With BSE on r²SCAN, we obtain for CNOF$_5$ in Pm a linear dichroism of the N K edge of 24.244 Mb and a depth of the N K edge's first peak under the conduction band by the Bethe-Salpeter equation of 10 eV.
With BSE on r²SCAN, we obtain for (NF$_4$)(HF$_2$) in I$\bar{4}$m2 a linear dichroism of the N K edge of 1.758 Mb and a depth of the N K edge's first peak under the conduction band by the Bethe-Salpeter equation of 7.7 eV.
Calculations on (HF)$_3$(NF$_3$) in R$\bar{3}$ with BSE on r²SCAN yield a linear dichroism of the N K edge of 16.263 Mb and a depth of the N K edge's first peak under the conduction band by the Bethe-Salpeter equation of 9.6 eV.
With BSE on r²SCAN, we obtain for (NO$_2$)H$_3$F$_4$ in R3 a linear dichroism of the N K edge of 23.284 Mb and a depth of the N K edge's first peak under the conduction band by the Bethe-Salpeter equation of 10 eV.
Calculations on HCN in Imm2 with BSE on r²SCAN yield a linear dichroism of the N K edge of 15.862 Mb and a depth of the N K edge's first peak under the conduction band by the Bethe-Salpeter equation of 6.2 eV.
With BSE on r²SCAN, we obtain for (NO)(PF$_6$) in R3 a linear dichroism of the N K edge of 26.040 Mb and a depth of the N K edge's first peak under the conduction band by the Bethe-Salpeter equation of 9.2 eV.
With BSE on r²SCAN, we obtain for (NO2)PF6 in C2/m a linear dichroism of the N K edge of 22.997 Mb and a depth of the N K edge's first peak under the conduction band by the Bethe-Salpeter equation of 9.6 eV.
With BSE on r²SCAN, we obtain for (NO$_2$)BrF$_6$ in P1 a linear dichroism of the N K edge of 22.093 Mb and a depth of the N K edge's first peak under the conduction band by the Bethe-Salpeter equation of 6.9 eV.
Calculations on NO$_3$Br in P2$_1$/m with BSE on r²SCAN yield a linear dichroism of the N K edge of 21.384 Mb and a depth of the N K edge's first peak under the conduction band by the Bethe-Salpeter equation of 6.2 eV.
Calculations on HNO3 in Cmc21 with BSE on r²SCAN yield a linear dichroism of the N K edge of 21.677 Mb and a depth of the N K edge's first peak under the conduction band by the Bethe-Salpeter equation of 7.2 eV.
With BSE on r²SCAN, we obtain for CNBr in Pmmn a linear dichroism of the N K edge of 14.990 Mb and a depth of the N K edge's first peak under the conduction band by the Bethe-Salpeter equation of 4.8 eV.